[PBEsol+D3] NS2O in P-1: computed direct band gap = 2.316 eV
[HISS] MgZnHg2S4 in I-42m, tetragonal, lattice fixed to that of MgCdHg2S4: computed direct band gap = 2.138 eV
[DFT (r2SCAN)] ZnO in F-43m, cubic, uniaxial strain ∥ [110]: -0.8%: computed direct band gap = 1.115 eV; vs measured: unstrained ZnO (zinc blende, F-43m): band gap 3.27 eV
[DD-RSH-CAM] Cd2Zn3S4Se in Imm2, orthorhombic: computed direct band gap = 2.825 eV